| formula | system | method | remark | E_removal (neutral F to infinite separation, unrelaxed) [eV] |
|---|---|---|---|---|
| dimerized Si(100) (2×1) with a single F chemisorbed on every dimer atom | recoil ejection of F from the surface, kick 50° from the outward normal at a random open azimuth to the F atom, which has 1 F-Si bond to the surface and is outermost, 1.18 nm² cell at 0 K | r2SCAN+rVV10 on r2SCAN geometries | the same calculation in r2SCAN missed its lab check on differences between elements' cohesive energies | 5.76 |